Mn5Si3 [P63/mcm], Sb substituting for Si, 16.7% Sb / hybrid DFT (HSE06) (remark: doubtful: the cells may be in different spin or electronic states, so their differences needn't come from the stated change) / electronic density of states near the Fermi level (within about 0.4 eV) 0.356 states/eV per atom / net spin magnetic moment per cell 38.27 μ_B